DFT results

At the r²SCAN+U level, trigonal PuLaBaO₆ in P3̄1c shows an absolute difference between majority- and minority-spin VBM energies of 0.03 eV and an E_CBM(opposite spin) − E_CBM of 0.21 eV.
According to r²SCAN+rVV10, rhombohedral PaHgTl₂I₆ in R3 has an absolute difference between majority- and minority-spin VBM energies of 1.04 eV and an E_CBM(opposite spin) − E_CBM of 0.51 eV.
According to r²SCAN+U, Fr2NaPuI6 in Fm-3m has an absolute difference between majority- and minority-spin VBM energies of 0.25 eV and an E_CBM(opposite spin) − E_CBM of 1.76 eV.
According to r²SCAN+U, monoclinic RbCr(C₂O₄)₂·2H₂O in C2/m has an absolute difference between majority- and minority-spin VBM energies of 0.28 eV and an E_CBM(opposite spin) − E_CBM of 0.05 eV.
At the r²SCAN+U+rVV10 level, monoclinic TiSrTlBr₆ in Cc shows an absolute difference between majority- and minority-spin VBM energies of 0.75 eV and an E_CBM(opposite spin) − E_CBM of 0.66 eV.
According to r²SCAN+U, CuTi3Sn2(PO4)6 in P1 has an absolute difference between majority- and minority-spin VBM energies of 0.18 eV and an E_CBM(opposite spin) − E_CBM of 0.62 eV.
At the r²SCAN+U level, monoclinic MoTlK₂F₆ in P2₁/c shows an absolute difference between majority- and minority-spin VBM energies of 1.74 eV and an E_CBM(opposite spin) − E_CBM of 0.13 eV.
At the r²SCAN+U level, Rb2CaPu3O12 in P-1 shows an absolute difference between majority- and minority-spin VBM energies of 0.21 eV and an E_CBM(opposite spin) − E_CBM of 0.16 eV.
According to r²SCAN+U+rVV10, MnO2 in R-3m has an absolute difference between majority- and minority-spin VBM energies of 0.19 eV and an E_CBM(opposite spin) − E_CBM of 0.63 eV.
According to r²SCAN+U, monoclinic UNa₃F₇ in Cm has an absolute difference between majority- and minority-spin VBM energies of 3.49 eV and an E_CBM(opposite spin) − E_CBM of 0.90 eV.
According to r²SCAN+U, rhombohedral Mn₃WP₆O₂₄ in R3 has an absolute difference between majority- and minority-spin VBM energies of 0.02 eV and an E_CBM(opposite spin) − E_CBM of 0.17 eV.
According to r²SCAN, tetragonal TcFr₄O₅ in I4 has an absolute difference between majority- and minority-spin VBM energies of 1.50 eV and an E_CBM(opposite spin) − E_CBM of 0.26 eV.
According to r²SCAN+U+rVV10, monoclinic Fe₂HgCl₆ in P2₁/c has an absolute difference between majority- and minority-spin VBM energies of 0.45 eV and an E_CBM(opposite spin) − E_CBM of 1.25 eV.
According to r²SCAN+U, trigonal NpPbTlCl₆ in P3̄1c has an absolute difference between majority- and minority-spin VBM energies of 1.39 eV and an E_CBM(opposite spin) − E_CBM of 0.42 eV.
According to r²SCAN+U, Tl3PuF7 in Cm has an absolute difference between majority- and minority-spin VBM energies of 0.31 eV and an E_CBM(opposite spin) − E_CBM of 0.93 eV.
At the r²SCAN+U level, tetragonal PuSrNa₂F₈ in I4̄m2 shows an absolute difference between majority- and minority-spin VBM energies of 1.23 eV and an E_CBM(opposite spin) − E_CBM of 1.00 eV.